- SrRuO3 (I4/mcm), Si substituting for O (6-fold site), 1 in 24: r²SCAN D(E) averaged from about 0.4 eV below to about 0.4 eV above E_F 0.270 states/eV per atom, spin polarisation near the Fermi level -79.54 %, total magnetic moment per cell 14.04 Bohr magnetons, largest local spin magnetic moment μ_spin 1.285 Bohr magnetons
- Al3Ir (P6_3/mmc, #194), In substituting for Al (In_Al) (3-fold site), 16.7% In doping: rSCAN D(E) averaged from about 0.4 eV below to about 0.4 eV above E_F 0.218 states/eV per atom
- HgSn2PbTe4 (P2/m, #10), In substituting for Sn (In_Sn) (site 2 of 2), 12.5% In doping: HSE06 D(E) averaged from about 0.4 eV below to about 0.4 eV above E_F 0.249 states/eV per atom
- BaMg3La2 (P4/mmm), neutral La vacancy, 24-atom cell: r²SCAN D(E) averaged from about 0.4 eV below to about 0.4 eV above E_F 1.018 states/eV per atom
- In3Ir2TiZr2 (Amm2, #38): r²SCAN D(E) averaged from about 0.4 eV below to about 0.4 eV above E_F 0.396 states/eV per atom
- AuSb (Fm-3m, #225), neutral Ar interstitial (Ar_i), supercell size: 32 atoms: r²SCAN (remark: doubtful) D(E) averaged from about 0.4 eV below to about 0.4 eV above E_F 0.406 states/eV per atom
- Nb3Ti5CN7 (Cm, #8), Bi substituting for Ti (Bi_Ti) (site 3 of 4), sublattice concentration 1/10: r2SCAN+SOC D(E) averaged from about 0.4 eV below to about 0.4 eV above E_F 0.376 states/eV per atom
- CsRu2As2 (I4/mmm): GGA-PBEsol D(E) averaged from about 0.4 eV below to about 0.4 eV above E_F 0.737 states/eV per atom
- NiPdGe (P4/nmm, #129), Au substituting for Pd (Au_Pd), 25% Au doping: vdW-DF-cx D(E) averaged from about 0.4 eV below to about 0.4 eV above E_F 0.397 states/eV per atom
- In5Ag8Ni (Pm, #6): HISS D(E) averaged from about 0.4 eV below to about 0.4 eV above E_F 0.260 states/eV per atom
- Cu9YMg2 (C2/m, #12): GGA-PBEsol D(E) averaged from about 0.4 eV below to about 0.4 eV above E_F 0.425 states/eV per atom
- HfSi2 (C2/c, #15), In substituting for Hf (In_Hf), sublattice concentration 1/10: r2SCAN+rVV10+SOC D(E) averaged from about 0.4 eV below to about 0.4 eV above E_F 0.266 states/eV per atom
- Ta3W2Mo (Cmmm), neutral Ta-on-W antisite (site 2 of 3), 36-atom cell: HSE06 D(E) averaged from about 0.4 eV below to about 0.4 eV above E_F 0.659 states/eV per atom
- Zr2InGa2 (P4/mbm), Pb substituting for Ga, 1 in 12: r2SCAN+SOC D(E) averaged from about 0.4 eV below to about 0.4 eV above E_F 0.491 states/eV per atom
- RhRuSrP2 (I-4m2, #119), Zr substituting for Sr (Zr_Sr), sublattice concentration 1/5: HSE06 D(E) averaged from about 0.4 eV below to about 0.4 eV above E_F 0.316 states/eV per atom
- Al3Nb5 (I4/mcm, #140): vdW-DF3-opt2 D(E) averaged from about 0.4 eV below to about 0.4 eV above E_F 0.770 states/eV per atom
- Rh3BaGe2 (Imma, #74), Ga substituting for Ge (Ga_Ge), sublattice concentration 1/12: HSE06 D(E) averaged from about 0.4 eV below to about 0.4 eV above E_F 0.322 states/eV per atom
- Mg15Y (P-6m2): r²SCAN D(E) averaged from about 0.4 eV below to about 0.4 eV above E_F 0.443 states/eV per atom
- CoFe2Sr3O9 (P-3m1, #164), Ta substituting for Sr (Ta_Sr) (site 1 of 2), sublattice concentration 1/9: GGA-PBEsol D(E) averaged from about 0.4 eV below to about 0.4 eV above E_F 0.372 states/eV per atom, spin polarisation near the Fermi level -48.71 %, total magnetic moment per cell 24.1 Bohr magnetons, largest local spin magnetic moment μ_spin 2.505 Bohr magnetons
- r-Al2Ti, Pd substituting for Al (Pd_Al) (next to 8 Al and 4 Ti), sublattice concentration 1/16: HLE17 D(E) averaged from about 0.4 eV below to about 0.4 eV above E_F 0.517 states/eV per atom
- Mn2Al (Fmmm): SOGGA D(E) averaged from about 0.4 eV below to about 0.4 eV above E_F 0.797 states/eV per atom
- Ga3In3AsSb5 (Cm, #8): HSE06 D(E) averaged from about 0.4 eV below to about 0.4 eV above E_F 0.040 states/eV per atom
- Sc3MgO (Pm-3m, #221): r²SCAN D(E) averaged from about 0.4 eV below to about 0.4 eV above E_F 0.613 states/eV per atom
- AuPdSc2 (P4/mmm, #123), neutral Sc antisite on the Au site (Sc_Au), supercell size: 32 atoms: SOGGA11 D(E) averaged from about 0.4 eV below to about 0.4 eV above E_F 0.796 states/eV per atom